DFT results

According to DFT (PBEsol), Hg₆Se₄TeS (space group Cm, No. 8) has a density of 7.981 g/cm3, a ⟨dNN⟩ of 2.624 Å, an a-axis lattice constant of 22.57 Å, a cell length b of 4.355 Å, a c-axis lattice parameter of 7.529 Å and a conventional unit cell angle β of 109.3 degrees. According to PET-OMat-S (machine-learned potential), IrCuGa₄ (space group I422, No. 97) (remark: without LO-TO splitting) has a maximum zone-center phonon frequency (no LO-TO splitting) of 252 cm-1. At the DFT (PBEsol) level, CsSnTlCl₆ (space group P312, No. 149) (remark: doubtful) shows a directional harmonic mean hole mass ⟨1/mh*⟩⁻¹ of 8.442 m₀. At the HSEsol level, V₆MoW₃ (space group Amm2, No. 38) shows an average volume per atom of 13.7 Å³/atom. At the hybrid DFT (HSE06) level, Cu₂HgSnTe₂Se₂ (space group Fmm2, No. 42) shows an average volume per atom of 27.7 Å³/atom. At the PBEsol+SOC level, rhombohedral EuOF shows a density of states N(E) averaged over approximately EF ± 0.2 eV of 1.650 states/eV per atom, a maximum site-projected spin moment of 5.970 Bohr magnetons and a largest orbital moment magnitude on any atom of 0.953 Bohr magnetons. At the OFR2 level, MgIr₂Sn₂ (space group P3̄m1, No. 164) (-0.75% (112̄0) biaxial strain) shows a density of states N(E) averaged over approximately EF ± 0.2 eV of 0.394 states/eV per atom, an E_strained − E_unstrained of 1.493 meV per atom and a mean in-plane stress σ∥ (positive = tensile) of -1.865 GPa. According to BEEF-vdW, InAsSb₂Se₂Te₄ (space group Pm, No. 6) (remark: doubtful: so small a gap may close between the k-points) has a computed E_gap of 0.05 eV.